First-principles data

## Ge4NiPd3Y2 in No. 115
DFT-r2SCAN results
bandwidth of hyperbolic dispersion: 0.00 eV
mean imaginary dielectric constant ε₂ due to interband transitions at wavelengths of 800 to 2500 nm: 28

## Ca2Ga2Mg3 in No. 12
DFT-r2SCAN results
bandwidth of hyperbolic dispersion: 0.00 eV
mean imaginary dielectric constant ε₂ due to interband transitions at wavelengths of 800 to 2500 nm: 41